At the HSE level, Rh incorporated on the Cu sublattice (Rh_Cu) in Al3Cu2 [P-3m1] (1 in 18) shows an energy of substitution of -3.30 eV.